crystal	symmetry	theory	net magnetization [μB/atom]
IrSbP	P2<sub>1</sub>/c, no. 14	r²SCAN+rVV10	0.00